Relaxed structures from a DFT study of Si on Zn's site in MgZn3Se4 (P-43m)

They can include metastable forms and reference structures, such as a clean host or a free molecule. Learned potentials proposed many of the starting structures, and made any amorphous part.

A periodic cell (Mg12Se48SiZn35), relaxed in r2SCAN:
96
Lattice="5.7376 11.4751 5.7376 5.7376 5.7376 -11.4751 -5.7376 11.4751 -5.7376" pbc="T T T"
Se 1.422 18.762 -15.662
Zn 2.868 11.472 -14.342
Zn 0.003 14.363 -14.333
Se 1.487 15.759 -12.959
Se 4.266 12.915 -12.903
Mg -0.005 11.482 -11.473
Zn 2.86 14.359 -11.484
Mg 0.045 17.228 -11.487
Zn 2.908 20.033 -11.474
Se 4.239 10.003 -9.988
Se 1.435 12.989 -10.013
Se 7.207 12.971 -9.994
Se -1.471 15.78 -10.039
Se 4.265 15.756 -10.013
Se 1.464 18.701 -9.995
Se 4.266 21.487 -10.012
Se 7.208 24.427 -9.996
Zn -2.858 11.488 -8.592
Zn 2.815 11.57 -8.577
Zn -0.034 14.377 -8.605
Zn 5.741 14.387 -8.599
Zn 2.868 17.213 -8.612
Zn 0.002 20.087 -8.563
Zn 5.734 20.081 -8.611
Zn 2.858 22.958 -8.621
Si 4.85 9.522 -7.69
Se 4.225 7.221 -7.211
Se 1.445 10.019 -7.197
Se 7.256 9.989 -7.24
Se -1.463 12.962 -7.209
Se 4.263 13.015 -7.197
Se 1.463 15.762 -7.214
Se 7.22 15.763 -7.201
Se 4.268 18.684 -7.21
Se 1.482 21.495 -7.195
Se 7.206 21.481 -7.196
Se 4.268 24.418 -7.212
Zn 8.58 20.02 -5.765
Zn -2.859 8.624 -5.726
Mg -5.644 11.533 -5.676
Mg -0.022 11.492 -5.723
Mg 5.707 11.466 -5.75
Zn -2.908 14.269 -5.671
Zn 8.608 14.347 -5.738
Zn 2.85 14.386 -5.715
Mg 0.005 17.218 -5.728
Mg 5.726 17.211 -5.745
Zn 2.873 20.08 -5.734
Zn 2.87 25.815 -5.741
Zn 2.804 8.628 -5.647
Se -1.461 10.005 -4.254
Se 7.19 12.944 -4.285
Se 1.473 12.951 -4.262
Se -1.453 15.741 -4.281
Se 4.27 15.761 -4.254
Se 10.023 15.75 -4.291
Se 1.469 18.691 -4.263
Se 7.178 18.689 -4.265
Se 4.264 21.488 -4.272
Se 1.433 7.198 -4.225
Se 4.264 10.009 -4.207
Zn 0.011 2.886 -2.855
Zn 2.865 5.727 -2.856
Zn -2.903 11.539 -2.947
Zn 5.737 14.338 -2.875
Zn 0 14.358 -2.861
Zn -2.825 17.232 -2.919
Zn 2.865 17.226 -2.859
Zn 8.577 17.178 -2.937
Zn 0.016 20.104 -2.854
Zn 5.708 20.095 -2.857
Zn -0.036 8.607 -2.836
Zn 2.861 11.491 -2.837
Se 1.492 4.259 -1.453
Se 4.264 7.201 -1.456
Se 1.462 10.005 -1.462
Se -1.447 12.93 -1.475
Se 4.276 12.956 -1.453
Se 1.474 15.753 -1.462
Se 7.208 15.75 -1.473
Se -1.464 18.686 -1.471
Se 4.268 18.684 -1.459
Se 1.484 21.493 -1.46
Mg 0.052 5.732 0.016
Zn 2.874 8.62 -0.002
Mg 0.009 11.485 0.005
Mg 5.744 11.481 0.01
Zn 2.869 14.355 0.007
Mg 0.006 17.221 0.003
Mg 5.733 17.211 0.003
Se 4.276 10.009 1.472
Se 1.479 12.947 1.478
Se 7.211 12.956 1.474
Se 4.272 15.748 1.476
Zn 2.896 11.484 2.881
Se 4.299 12.935 4.283

A periodic cell (Mg12Se48SiZn35, charge +1, net moment 1 μB), relaxed in r2SCAN:
96
Lattice="5.7376 11.4751 5.7376 5.7376 5.7376 -11.4751 -5.7376 11.4751 -5.7376" pbc="T T T"
Se 4.267 12.939 -12.942
Se 1.466 15.74 -12.943
Zn 2.877 14.345 -11.471
Mg 0.024 17.188 -11.444
Zn 2.905 20.04 -11.437
Se 4.259 10.012 -9.996
Se 1.472 12.944 -10.009
Se -1.473 15.741 -10.003
Se 4.272 15.748 -10.01
Se 1.469 18.683 -9.996
Se 4.27 21.483 -10.007
Si 5.739 8.589 -8.609
Zn 2.836 11.524 -8.554
Zn 0.002 14.343 -8.605
Zn 5.74 14.361 -8.608
Zn 2.877 17.202 -8.603
Zn 0.002 20.078 -8.581
Zn 5.733 20.066 -8.608
Zn 2.862 22.942 -8.606
Zn 5.733 25.802 -8.607
Se 4.244 7.208 -7.194
Se 1.466 10.006 -7.201
Se 7.211 10.004 -7.219
Se -1.468 12.939 -7.212
Se 4.278 12.961 -7.201
Se 1.471 15.739 -7.209
Se 7.206 15.752 -7.206
Se 4.267 18.679 -7.208
Se 1.471 21.48 -7.202
Se 7.205 21.481 -7.21
Se 4.267 24.411 -7.208
Zn 8.593 14.342 -5.751
Zn -2.813 14.396 -5.783
Zn 8.57 20.037 -5.777
Zn 2.835 8.654 -5.681
Mg 0 11.482 -5.731
Mg 5.71 11.499 -5.712
Zn 2.863 14.351 -5.729
Mg 0.014 17.215 -5.744
Mg 5.728 17.209 -5.742
Zn 2.866 20.073 -5.74
Mg 5.734 22.945 -5.734
Zn 2.87 25.811 -5.74
Se 1.467 7.204 -4.267
Se -1.462 9.999 -4.276
Se -4.223 12.944 -4.277
Se 1.473 12.943 -4.267
Se 7.208 12.943 -4.272
Se -1.448 15.747 -4.265
Se 4.269 15.742 -4.268
Se 10.008 15.737 -4.276
Se 1.47 18.678 -4.271
Se 7.195 18.684 -4.269
Se 4.263 21.478 -4.271
Se 4.278 10.009 -4.249
Zn 2.875 5.743 -2.867
Zn 0.003 8.605 -2.865
Zn 2.863 11.48 -2.857
Zn 0.025 14.344 -2.863
Zn 5.728 14.337 -2.873
Zn 2.864 17.207 -2.875
Zn 8.564 17.169 -2.913
Zn -2.822 17.251 -2.911
Zn 0.002 20.078 -2.883
Zn 5.717 20.083 -2.864
Zn 2.861 22.947 -2.877
Zn -2.812 11.431 -2.822
Se 1.468 4.271 -1.475
Se 4.268 7.202 -1.46
Se 1.471 10.004 -1.472
Se -1.452 12.946 -1.462
Se 4.273 12.94 -1.467
Se 1.477 15.742 -1.468
Se 7.204 15.738 -1.469
Se -1.462 18.682 -1.466
Se 4.266 18.676 -1.471
Se 1.471 21.477 -1.473
Mg 0.03 5.766 -0.02
Zn 2.877 8.616 -0.008
Mg 0.016 11.468 0.006
Mg 5.737 11.471 0
Zn 2.871 14.335 -0.007
Mg 0.009 17.207 -0.003
Mg 5.736 17.211 -0.003
Zn 2.867 20.071 -0.006
Se 1.474 7.217 1.471
Se 4.272 10.005 1.468
Se 1.471 12.945 1.467
Se 7.204 12.943 1.464
Se 4.271 15.739 1.461
Se 1.469 18.676 1.468
Zn 2.864 11.466 2.856
Zn 5.737 14.343 2.853
Zn 2.875 17.203 2.859
Se 4.273 12.939 4.261
Mg 5.724 11.454 5.714

A periodic cell (Mg6Se24SiZn17, charge -1, net moment 1 μB), relaxed in HSE06:
48
Lattice="-5.7376 -5.7376 5.7376 -5.7376 5.7376 5.7376 -5.7376 0 -11.4751" pbc="T T T"
Se -7.392 1.341 -7.195
Zn -8.592 -2.798 -5.757
Mg -5.7 0.075 -5.796
Zn -8.662 2.898 -5.801
Se -9.91 -4.316 -4.284
Se -7.163 -1.412 -4.308
Se -10.053 1.525 -4.322
Se -12.899 -1.537 -4.155
Se -4.269 1.404 -4.168
Zn -8.498 0.186 -2.981
Zn -5.724 -2.817 -2.885
Zn -11.49 2.89 -2.858
Zn -2.84 -0.026 -2.785
Si -10.92 -3.318 -2.239
Se -9.827 -1.157 -1.472
Se -12.978 1.499 -1.485
Se -7.133 1.554 -1.466
Se -9.975 4.298 -1.505
Se -4.309 -1.446 -1.414
Zn -9.152 -3.435 -0.53
Mg -0.045 0.042 0.035
Mg -11.449 0.099 -0.032
Zn -8.606 2.886 -0.007
Mg -5.845 -0.035 0.065
Se -12.847 -1.521 1.344
Se -7.323 -1.552 1.395
Se -4.329 1.494 1.432
Se -1.503 -1.452 1.479
Se -9.981 1.501 1.489
Se -7.205 4.288 1.481
Zn -5.851 -2.794 2.847
Zn -14.211 -0.098 2.779
Zn -3.03 -0.053 2.826
Zn -8.517 -0.022 2.83
Zn -11.395 -2.804 2.88
Zn -5.738 2.879 2.893
Se -12.867 1.398 4.2
Se -7.234 -4.233 4.321
Se -4.363 -1.475 4.315
Se -9.985 -1.401 4.285
Se -7.207 1.493 4.296
Zn -8.586 -2.768 5.809
Mg -11.455 0.019 5.78
Mg -5.844 -0.037 5.819
Zn -8.639 2.859 5.752
Se -10.05 1.515 7.249
Zn -8.588 -0.018 8.524
Se -10.046 -1.389 10.008

A periodic cell (Mg6Se24SiZn17, charge +1, net moment 1 μB), relaxed in HSE06:
48
Lattice="-5.7376 -5.7376 5.7376 -5.7376 5.7376 5.7376 -5.7376 0 -11.4751" pbc="T T T"
Se -7.213 1.495 -7.208
Zn -8.586 -2.823 -5.76
Mg -5.722 0.004 -5.719
Zn -8.649 2.922 -5.699
Se -10.001 -4.263 -4.26
Se -7.205 -1.456 -4.268
Se -10.02 1.474 -4.266
Se -12.955 -1.467 -4.245
Si -11.486 -2.858 -2.866
Zn -5.728 -2.86 -2.858
Zn -8.584 0.032 -2.897
Zn -2.88 -0.003 -2.863
Zn -11.482 2.884 -2.862
Zn -14.388 0.039 -2.821
Zn -5.742 2.873 -2.841
Se -7.212 -4.255 -1.463
Se -10.023 -1.468 -1.466
Se -4.278 -1.454 -1.453
Se -12.941 1.477 -1.458
Se -7.22 1.468 -1.458
Se -10.023 4.275 -1.453
Zn -8.587 -2.895 0.044
Mg -11.503 0.02 0.03
Mg -5.751 0.002 0.004
Mg -0.037 0.001 -0.004
Zn -8.615 2.872 0.014
Se -10.026 -4.258 1.483
Se -12.945 -1.465 1.48
Se -7.216 -1.453 1.476
Se -1.476 -1.463 1.474
Se -10.019 1.47 1.47
Se -4.29 1.476 1.475
Se -7.216 4.279 1.474
Zn -2.907 -0.018 2.829
Zn -5.75 -2.862 2.864
Zn -14.324 -0.025 2.92
Zn -8.618 0.006 2.877
Zn -5.771 2.87 2.876
Se -7.211 -4.261 4.27
Se -10.015 -1.451 4.287
Se -4.281 -1.456 4.275
Se -7.216 1.462 4.289
Se -4.295 4.279 4.278
Zn -8.649 -2.903 5.711
Mg -5.732 0.017 5.731
Zn -8.618 2.871 5.739
Mg -11.49 0.007 5.752
Se -10.016 1.472 7.212

A periodic cell (Mg6Se24SiZn17, charge -4), relaxed in HSE06:
48
Lattice="-5.7376 -5.7376 5.7376 -5.7376 5.7376 5.7376 -5.7376 0 -11.4751" pbc="T T T"
Se -10.031 -1.564 -7.108
Se -7.679 1.107 -6.887
Mg -11.388 5.593 -5.783
Zn -8.637 -3.023 -5.664
Mg -11.468 0.023 -5.657
Mg -5.871 -0.048 -5.694
Se -10.098 -4.384 -4.302
Se -9.999 1.507 -4.27
Se -7.328 -1.541 -4.194
Se -4.349 1.417 -4.236
Zn -9.452 -0.565 -3.182
Zn -11.453 2.756 -2.854
Zn -5.865 -2.845 -2.761
Zn -2.948 -0.008 -2.825
Si -10.813 -2.207 -2.14
Se -15.579 -1.5 -1.526
Se -12.967 1.417 -1.482
Se -7.113 1.682 -1.474
Se -4.389 -1.411 -1.376
Se -10.059 4.278 -1.434
Zn -12.994 -2.276 -1.105
Se -9.146 -0.74 -0.724
Zn -9.372 -3.294 -0.641
Mg -11.385 0.046 0.013
Mg -6.012 0.018 0.043
Zn -8.585 2.889 -0.004
Se -12.906 -1.459 1.377
Se -4.337 1.409 1.422
Se -10.031 1.621 1.596
Se -7.215 4.297 1.552
Se -7.181 -1.499 1.679
Zn -14.396 -0.076 2.732
Zn -2.96 -0.089 2.834
Zn -11.452 -2.728 2.853
Zn -8.535 0.089 2.881
Zn -5.636 2.89 2.891
Zn -5.8 -2.872 3.032
Se -10.005 -1.347 4.263
Se -13.03 1.365 4.266
Se -7.17 1.56 4.315
Se -7.257 -4.369 4.352
Zn -8.693 -2.855 5.718
Zn -8.653 2.905 5.745
Mg -11.532 0.005 5.77
Se -7.317 -1.474 7.078
Se -10.101 1.538 7.203
Se -7.212 4.229 7.206
Zn -8.63 0.015 8.449

A periodic cell (Mg6Se24SiZn17, charge -3, net moment 1 μB), relaxed in HSE06 with forces of up to 0.13 eV/Å left:
48
Lattice="-5.7376 -5.7376 5.7376 -5.7376 5.7376 5.7376 -5.7376 0 -11.4751" pbc="T T T"
Se -7.432 1.399 -7.237
Se -9.93 -1.486 -7.087
Mg -5.631 0.258 -5.869
Zn -8.664 2.874 -5.751
Zn -8.484 -2.958 -5.703
Se -7.048 -1.392 -4.423
Se -9.963 -4.249 -4.307
Se -10.065 1.453 -4.296
Zn -8.417 0.133 -3.02
Zn -11.486 2.875 -2.848
Zn -2.926 -0.039 -2.739
Si -11.345 -2.686 -1.759
Se -7.096 1.735 -1.576
Se -12.86 1.39 -1.501
Se -10.008 4.327 -1.521
Se -4.405 -1.48 -1.381
Se -8.875 -0.964 -0.966
Zn -9.308 -3.402 -0.792
Mg -11.29 -0.351 -0.372
Mg -6.242 -0.162 -0.08
Zn -8.662 2.86 -0.036
Mg -17.148 0.012 0.06
Se -12.891 -1.462 1.331
Se -4.475 1.378 1.314
Se -10.064 1.401 1.384
Se -1.493 -1.456 1.469
Se -7.273 4.271 1.507
Se -9.908 -4.278 1.566
Se -7.203 -1.563 1.744
Zn -14.303 -0.028 2.69
Zn -3.054 -0.018 2.747
Zn -11.344 -2.707 2.766
Zn -5.749 2.832 2.836
Zn -11.461 2.861 2.779
Zn -8.557 0.064 2.864
Zn -5.74 -2.852 3.082
Se -12.904 1.378 4.154
Se -4.309 4.275 4.226
Se -10.026 -1.328 4.291
Se -7.216 1.536 4.348
Se -7.245 -4.326 4.401
Zn -8.714 -2.834 5.752
Mg -5.831 -0.091 5.772
Mg -11.55 0.037 5.8
Zn -8.695 2.874 5.796
Se -7.257 -1.569 7.186
Se -10.074 1.481 7.3
Zn -8.553 -0.053 8.529

A periodic cell (Mg6Se24SiZn17, charge +2), relaxed in DD-RSH-CAM with forces of up to 0.17 eV/Å left:
48
Lattice="-5.7376 -5.7376 5.7376 -5.7376 5.7376 5.7376 -5.7376 0 -11.4751" pbc="T T T"
Se -7.108 1.587 -7.295
Zn -8.591 -2.761 -5.771
Mg -11.442 0.011 -5.747
Mg -5.691 0.026 -5.725
Zn -8.638 2.978 -5.689
Se -7.185 -1.433 -4.29
Se -10.012 1.482 -4.3
Se -12.928 4.267 -4.28
Se -10.127 -4.147 -4.162
Se -12.843 -1.55 -4.165
Si -11.484 -2.846 -2.855
Zn -8.579 0.048 -2.939
Zn -2.882 -0.006 -2.859
Zn -11.484 2.873 -2.86
Zn -14.387 0.046 -2.782
Zn -5.761 2.88 -2.801
Se -10.124 -1.546 -1.553
Se -7.186 -4.25 -1.459
Se -4.283 -1.457 -1.449
Se -7.243 1.441 -1.439
Se -12.954 1.48 -1.421
Se -10.041 4.267 -1.438
Mg -11.526 0.01 0.031
Mg -5.745 0 -0.003
Mg -0.062 0.024 0.009
Zn -8.619 2.861 0.032
Zn -8.586 -2.953 0.061
Se -7.223 -1.453 1.434
Se -10.051 -4.255 1.503
Se -12.96 -1.419 1.514
Se -10.023 1.425 1.454
Se -4.308 1.49 1.476
Se -7.214 4.283 1.47
Zn -5.733 -2.86 2.822
Zn -2.896 -0.011 2.765
Zn -8.614 -0.012 2.879
Zn -11.442 2.872 2.859
Zn -5.79 2.876 2.896
Zn -14.341 -0.009 2.988
Se -4.271 -1.419 4.246
Se -7.181 -4.258 4.253
Se -10.009 -1.45 4.323
Se -7.207 1.429 4.306
Se -4.309 4.306 4.308
Zn -8.645 -2.952 5.695
Zn -8.615 2.863 5.724
Mg -11.488 0.001 5.763
Se -9.989 1.44 7.199

A periodic cell (Mg6Se24SiZn17), relaxed in DD-RSH-CAM with forces of up to 0.12 eV/Å left:
48
Lattice="-5.7376 -5.7376 5.7376 -5.7376 5.7376 5.7376 -5.7376 0 -11.4751" pbc="T T T"
Se -9.976 -1.467 -7.188
Se -7.183 1.481 -7.249
Mg -5.68 0.015 -5.77
Mg -11.366 -5.673 -5.684
Zn -8.654 -2.957 -5.664
Mg -11.432 -0.028 -5.728
Zn -8.645 2.849 -5.678
Se -12.909 -1.518 -4.257
Se -7.173 -1.446 -4.337
Se -10.107 -4.164 -4.163
Se -10.045 1.442 -4.241
Zn -5.732 -2.857 -2.897
Zn -8.572 -0.02 -2.917
Zn -2.835 -0.014 -2.882
Zn -5.726 2.859 -2.856
Zn -11.483 2.909 -2.846
Si -12.356 -1.979 -1.977
Se -9.988 -1.534 -1.529
Se -4.253 -1.469 -1.478
Se -7.194 1.434 -1.47
Se -12.928 1.489 -1.467
Se -9.974 4.298 -1.486
Zn -8.568 -2.932 -0.019
Mg -11.486 -0.033 -0.027
Mg -5.732 -0.025 -0.024
Zn -8.612 2.852 -0.023
Se -7.196 -1.474 1.433
Se -10.023 1.445 1.441
Se -7.186 4.252 1.439
Se -9.995 -4.28 1.463
Se -12.927 -1.485 1.488
Se -4.295 1.446 1.453
Zn -8.604 -0.011 2.842
Zn -2.879 -0.044 2.8
Zn -14.383 0.071 2.772
Zn -5.731 -2.845 2.874
Zn -5.751 2.856 2.882
Se -12.902 1.439 4.244
Se -7.153 -4.306 4.271
Se -9.978 -1.479 4.286
Se -7.187 1.41 4.287
Se -4.277 4.263 4.27
Zn -8.604 -2.956 5.709
Mg -11.464 -0.016 5.721
Zn -8.582 2.861 5.721
Se -10.031 1.482 7.175
Se -7.163 4.29 7.152
Zn -8.633 0.051 8.602

A periodic cell (Mg6Se24SiZn17, charge -1, net moment 1 μB), relaxed in DD-RSH-CAM with forces of up to 0.13 eV/Å left:
48
Lattice="-5.7376 -5.7376 5.7376 -5.7376 5.7376 5.7376 -5.7376 0 -11.4751" pbc="T T T"
Se -7.497 1.305 -7.187
Mg -5.648 0.167 -5.905
Zn -8.694 2.88 -5.792
Mg -11.511 -5.688 -5.671
Zn -8.582 -2.784 -5.747
Se -7.094 -1.375 -4.373
Se -9.931 -4.27 -4.282
Se -10.086 1.483 -4.313
Se -12.883 -1.555 -4.149
Zn -8.488 0.14 -3.021
Zn -5.753 -2.837 -2.911
Zn -11.512 2.862 -2.862
Zn -2.876 -0.014 -2.825
Si -10.874 -3.432 -2.119
Se -9.82 -1.222 -1.477
Se -12.992 1.473 -1.48
Se -7.151 1.535 -1.494
Se -9.993 4.265 -1.514
Se -4.311 -1.464 -1.449
Zn -8.681 -2.91 -0.094
Mg -11.479 0.045 -0.061
Mg -5.803 -0.007 -0.015
Zn -8.617 2.874 -0.021
Se -12.889 -1.503 1.364
Se -7.222 -1.492 1.448
Se -10.021 1.473 1.446
Se -4.353 1.479 1.414
Se -9.983 -4.277 1.507
Se -1.51 -1.461 1.468
Se -7.22 4.288 1.453
Zn -14.277 -0.052 2.806
Zn -3.068 -0.088 2.821
Zn -8.598 0.006 2.845
Zn -5.812 -2.92 2.88
Zn -11.414 -2.819 2.854
Zn -5.748 2.884 2.877
Se -12.912 1.454 4.23
Se -7.256 -4.276 4.333
Se -4.4 -1.514 4.306
Se -10.002 -1.417 4.286
Se -7.205 1.463 4.276
Mg -11.489 0.015 5.732
Zn -8.627 2.852 5.729
Zn -8.58 -2.776 5.823
Mg -5.855 -0.065 5.808
Se -10.047 1.468 7.201
Zn -8.594 -0.052 8.525
Se -10.081 -1.387 10.019

A periodic cell (Mg6Se24SiZn17, charge -2), relaxed in DD-RSH-CAM:
48
Lattice="-5.7376 -5.7376 5.7376 -5.7376 5.7376 5.7376 -5.7376 0 -11.4751" pbc="T T T"
Se -7.397 1.304 -7.243
Se -10.075 -1.5 -7.096
Mg -5.656 0.137 -5.871
Zn -8.651 2.843 -5.841
Zn -8.57 -2.856 -5.691
Mg -11.496 -5.687 -5.644
Se -7.102 -1.393 -4.361
Se -10.056 1.49 -4.323
Se -9.95 -4.291 -4.218
Se -4.233 1.385 -4.172
Zn -8.484 0.146 -2.984
Zn -5.737 -2.811 -2.881
Zn -11.486 2.865 -2.854
Zn -2.865 -0.045 -2.763
Si -11.053 -3.023 -2.256
Se -12.946 1.455 -1.464
Se -7.086 1.619 -1.531
Se -9.964 4.278 -1.525
Se -4.341 -1.444 -1.372
Se -9.36 -1.046 -1.116
Zn -9.268 -3.551 -0.683
Mg -11.338 0.032 -0.114
Mg -5.953 -0.042 0.034
Zn -8.594 2.864 -0.032
Se -12.834 -1.521 1.259
Se -4.396 1.445 1.42
Se -7.257 -1.547 1.523
Se -1.503 -1.462 1.487
Se -10.003 1.524 1.478
Se -7.215 4.291 1.482
Zn -14.21 -0.103 2.731
Zn -11.363 -2.774 2.796
Zn -3.062 -0.076 2.828
Zn -8.532 0.016 2.833
Zn -5.747 2.884 2.889
Zn -5.832 -2.817 2.954
Se -12.852 1.364 4.178
Se -10.021 -1.362 4.264
Se -7.211 1.51 4.311
Se -7.243 -4.285 4.372
Zn -8.689 -2.806 5.754
Mg -11.477 0.023 5.784
Mg -5.852 -0.035 5.798
Zn -8.66 2.859 5.777
Se -7.303 -1.478 7.19
Se -10.084 1.512 7.266
Zn -8.623 -0.007 8.544
Se -10.071 -1.391 10.032

A periodic cell (Mg6Se24SiZn17, charge -3, net moment 1 μB), relaxed in DD-RSH-CAM:
48
Lattice="-5.7376 -5.7376 5.7376 -5.7376 5.7376 5.7376 -5.7376 0 -11.4751" pbc="T T T"
Se -7.421 1.403 -7.251
Se -9.941 -1.462 -7.095
Mg -5.645 0.257 -5.872
Zn -8.661 2.876 -5.758
Zn -8.498 -2.952 -5.705
Se -7.05 -1.387 -4.426
Se -9.98 -4.245 -4.303
Se -10.076 1.458 -4.302
Zn -8.416 0.144 -3.027
Zn -11.49 2.879 -2.843
Zn -2.922 -0.048 -2.736
Si -11.347 -2.693 -1.754
Se -7.078 1.744 -1.587
Se -12.857 1.385 -1.486
Se -10.014 4.337 -1.516
Se -4.414 -1.476 -1.375
Se -8.881 -0.953 -0.968
Zn -9.278 -3.39 -0.759
Mg -11.296 -0.361 -0.373
Mg -6.257 -0.162 -0.091
Zn -8.66 2.858 -0.047
Mg -17.146 0.013 0.06
Se -12.899 -1.456 1.331
Se -4.502 1.363 1.307
Se -10.066 1.408 1.375
Se -1.487 -1.456 1.458
Se -7.272 4.266 1.503
Se -9.919 -4.297 1.564
Se -7.185 -1.566 1.746
Zn -14.308 -0.018 2.7
Zn -3.051 -0.012 2.732
Zn -11.327 -2.69 2.76
Zn -5.748 2.831 2.84
Zn -11.461 2.864 2.781
Zn -8.568 0.058 2.856
Zn -5.729 -2.87 3.085
Se -12.893 1.381 4.169
Se -4.312 4.285 4.231
Se -10.025 -1.323 4.319
Se -7.215 1.519 4.341
Se -7.24 -4.339 4.405
Zn -8.715 -2.851 5.761
Mg -5.833 -0.087 5.774
Mg -11.553 0.034 5.808
Zn -8.694 2.871 5.789
Se -7.241 -1.577 7.183
Se -10.066 1.464 7.29
Zn -8.537 -0.06 8.534

A periodic cell (Mg6Se24SiZn17, charge +1, net moment 1 μB), relaxed in DD-RSH-CAM with forces of up to 0.14 eV/Å left:
48
Lattice="-5.7376 -5.7376 5.7376 -5.7376 5.7376 5.7376 -5.7376 0 -11.4751" pbc="T T T"
Se -7.192 1.502 -7.215
Zn -8.59 -2.826 -5.755
Mg -11.469 0.013 -5.74
Mg -5.723 0.008 -5.723
Zn -8.644 2.919 -5.704
Se -10.023 -4.256 -4.254
Se -7.199 -1.448 -4.277
Se -10.024 1.467 -4.273
Se -12.932 -1.476 -4.237
Si -11.485 -2.861 -2.866
Zn -5.728 -2.859 -2.86
Zn -8.589 0.028 -2.895
Zn -2.88 0.001 -2.863
Zn -11.482 2.881 -2.862
Zn -14.383 0.035 -2.822
Zn -5.743 2.874 -2.839
Se -7.206 -4.26 -1.459
Se -10.046 -1.475 -1.474
Se -12.937 1.47 -1.451
Se -7.217 1.46 -1.453
Se -4.284 -1.448 -1.447
Se -10.031 4.282 -1.449
Zn -8.593 -2.893 0.038
Mg -11.503 0.016 0.026
Mg -5.751 0.002 0.004
Mg -0.036 0.004 0
Zn -8.616 2.872 0.013
Se -10.033 -4.262 1.475
Se -12.941 -1.459 1.473
Se -1.469 -1.456 1.47
Se -7.213 -1.449 1.467
Se -10.027 1.462 1.462
Se -4.296 1.471 1.47
Se -7.21 4.285 1.468
Zn -2.902 -0.011 2.833
Zn -5.748 -2.861 2.863
Zn -14.328 -0.019 2.917
Zn -8.618 0.007 2.877
Zn -5.771 2.87 2.877
Se -7.203 -4.265 4.277
Se -10.019 -1.446 4.296
Se -4.285 -1.449 4.282
Se -7.209 1.454 4.298
Se -4.301 4.287 4.286
Zn -8.643 -2.901 5.717
Zn -8.617 2.871 5.74
Mg -11.49 0.008 5.751
Se -10.019 1.463 7.207

A periodic cell (Mg6Se24SiZn17, charge -4), relaxed in DD-RSH-CAM:
48
Lattice="-5.7376 -5.7376 5.7376 -5.7376 5.7376 5.7376 -5.7376 0 -11.4751" pbc="T T T"
Se -10.034 -1.553 -7.109
Se -7.672 1.096 -6.879
Mg -11.372 5.598 -5.781
Mg -11.452 0.025 -5.655
Mg -5.883 -0.05 -5.673
Zn -8.662 -3.013 -5.645
Se -10.131 -4.374 -4.285
Se -10.004 1.542 -4.299
Se -7.331 -1.531 -4.179
Se -4.357 1.407 -4.236
Zn -9.414 -0.499 -3.156
Zn -11.456 2.772 -2.851
Zn -2.938 -0.024 -2.844
Zn -5.871 -2.836 -2.734
Si -10.84 -2.151 -2.137
Se -15.58 -1.494 -1.526
Se -12.971 1.426 -1.467
Se -7.126 1.645 -1.485
Se -7.294 -4.371 -1.444
Se -4.379 -1.404 -1.366
Se -10.075 4.289 -1.412
Zn -13.046 -2.272 -1.077
Se -9.191 -0.739 -0.679
Zn -9.386 -3.289 -0.642
Mg -5.992 0.02 0.038
Mg -11.417 0.058 0.031
Zn -8.6 2.866 -0.011
Se -12.926 -1.447 1.392
Se -4.324 1.404 1.4
Se -7.2 4.284 1.528
Se -7.156 -1.514 1.648
Se -10.056 1.622 1.604
Zn -14.418 -0.062 2.751
Zn -2.945 -0.089 2.825
Zn -8.535 0.068 2.848
Zn -11.465 -2.739 2.854
Zn -5.624 2.875 2.88
Zn -5.778 -2.888 3.016
Se -7.235 -4.392 4.338
Se -10.005 -1.351 4.257
Se -7.155 1.534 4.302
Zn -8.666 -2.861 5.699
Zn -8.638 2.888 5.731
Mg -11.525 -0.005 5.761
Se -7.282 -1.483 7.066
Se -10.09 1.515 7.182
Se -7.198 4.235 7.185
Zn -8.598 0.009 8.441

A periodic cell (Mg6Se24SiZn17, charge -1, net moment 1 μB), relaxed in HSE06:
48
Lattice="-5.7376 -5.7376 5.7376 -5.7376 5.7376 5.7376 -5.7376 0 -11.4751" pbc="T T T"
Se -7.528 1.305 -7.178
Mg -5.644 0.178 -5.918
Zn -8.574 -2.782 -5.759
Zn -8.704 2.886 -5.784
Mg -11.515 -5.689 -5.678
Se -7.099 -1.381 -4.372
Se -9.904 -4.28 -4.29
Se -10.072 1.489 -4.296
Se -12.918 -1.544 -4.161
Zn -8.483 0.132 -3.014
Zn -5.746 -2.833 -2.914
Zn -11.513 2.866 -2.866
Zn -2.881 -0.01 -2.829
Si -10.887 -3.433 -2.132
Se -7.175 -4.277 -1.52
Se -4.3 -1.469 -1.453
Se -9.783 -1.234 -1.459
Se -12.982 1.479 -1.48
Se -7.16 1.543 -1.503
Se -9.986 4.25 -1.518
Zn -8.658 -2.923 -0.078
Mg -11.469 0.033 -0.058
Mg -5.805 -0.004 -0.019
Zn -8.611 2.876 -0.018
Se -12.895 -1.511 1.376
Se -10.014 1.48 1.446
Se -4.352 1.482 1.422
Se -9.983 -4.266 1.511
Se -7.227 -1.497 1.455
Se -1.524 -1.461 1.471
Se -7.224 4.291 1.466
Zn -14.276 -0.06 2.814
Zn -3.078 -0.088 2.824
Zn -8.597 0.006 2.842
Zn -5.812 -2.916 2.877
Zn -11.414 -2.817 2.858
Zn -5.754 2.88 2.879
Se -7.26 -4.271 4.32
Se -4.398 -1.52 4.3
Se -9.994 -1.419 4.278
Se -7.215 1.466 4.274
Mg -11.488 0.015 5.731
Zn -8.631 2.852 5.731
Zn -8.591 -2.782 5.814
Mg -5.851 -0.057 5.81
Se -10.043 1.471 7.206
Zn -8.598 -0.042 8.535
Se -10.081 -1.396 10.009
